Simulation summary

Compound	Symmetry	Functional	Result
Cs4Sc6CCl13	I41/amd	hybrid DFT (HSE06)	computed Eg (direct) 0.33 eV
Rb2MoS3	P-1	hybrid DFT (HSE06)	computed Eg (direct) 1.46 eV
Sr3OsO6	P-1	hybrid DFT (HSE06)	computed Eg (direct) 1.08 eV
BaAg2MgV2O8	P-3	GW (G₀W₀@r2SCAN)	computed Eg (direct) 4.96 eV; quasiparticle renormalization factor Z at the VBM 0.75; Z factor at the conduction band edge 0.82; computed Eg^SOC 4.53 eV; computed min. direct gap (incl. SOC) 4.91 eV